| formula | space group | system | functional | remark | result |
|---|---|---|---|---|---|
| EuCuOSe | P4/nmm | - | r2SCAN | - | NN Eu–O separation 2.29 Å; NN Cu–Se separation 2.48 Å |
| (110) thortveitite-type magnesium pyroarsenate surface | - | top layer 2 O, then Mg, from the bulk band edges | r2SCAN | - | ionisation energy 8.08 eV |
| TiAs (titanium arsenide) | P6_3/mmc | neutral missing As atom, 2a site (0, 0, 0), As-rich conditions | r2SCAN | - | formation energy without structural relaxation 3.90 eV; change in total magnetization 0.0 Bohr magnetons |
| wurtzite GaN | P63mc | Mg on Ga's site next to interstitial Ga | HSE06 | Mg_Ga–Ga_i(+2) has rearranged away from the named sites; shallow levels aren't counted | sole stable charge state q 2 e |